Calculated properties

Formula & Space group & Functional & Remark & Result \\
\hline
CoAlAm3S7 & P63 & r²SCAN & - & NN Al–S separation 2.22 Å; NN Co–S separation 2.32 Å; NN Am–S separation 2.80 Å \\
Ba3Zn5 & P63/mmc & r²SCAN & - & volume per atom 27.6 Å³/atom \\
Ti3Ni2Ga3 & #189 & r²SCAN & - & electric field gradient V_zz at Ti 2.86 ×10²¹ V/m²; asymmetry parameter of the electric field gradient at Ti 0.39; absolute value of the nuclear quadrupole coupling constant of titanium 17.1 MHz; highest nuclear quadrupole resonance frequency of titanium 3.61 MHz; electric field gradient V_zz at Ni 1.43 ×10²¹ V/m²; asymmetry parameter of the electric field gradient at Ni 0.00 \\
NbNi14Cu & #123 & r²SCAN & - & local magnetic moment on Nb -0.15 Bohr magnetons \\
LaNbSi3 & P63/mmc & r²SCAN & - & shortest Si–Si bond length 2.41 Å; NN Nb–Si separation 2.64 Å; NN La–Si separation 3.14 Å \\
CaYPd4Ge2 & #187 & r²SCAN & - & 4p orbital population per Ge atom (occupied states) 3.1; occupied Ge 4p band centre relative to E_F -3.21 eV \\
DyBe13 & #226 & r²SCAN & metallic, and in good metals electrons carry most of the heat & bulk-to-shear modulus ratio 0.86; longitudinal sound velocity v_L 9.10 km/s; transverse elastic wave velocity v_t 6.14 km/s; mean acoustic wave velocity 6.70 km/s; Debye temperature 945 K; theoretical minimum κ_L 2.7 W/(m·K) \\
Rh3Zn2Si & #65 & r²SCAN & - & reflectance at 450 nm 49 %; reflectance at 550 nm 50 %; reflectance at 633 nm 50 %; reflectance at 650 nm 50 % \\
Ti4Nb2In2C & #139 & r²SCAN & - & bulk modulus 147 GPa \\
Sc3RhInAl2Ge2 & #38 & r²SCAN & - & E_form -0.85 eV atom⁻¹ \\
Sc6TaO12 & #148 & r²SCAN & - & worst-axis ρ_0λ 67.6 ×10⁻¹⁶ Ω m²; spin polarization of the current -97 % \\
KBe2P3O10 & C2/c & r²SCAN & - & band gap E_g neglecting spin-orbit coupling (r2SCAN) 6.46 eV \\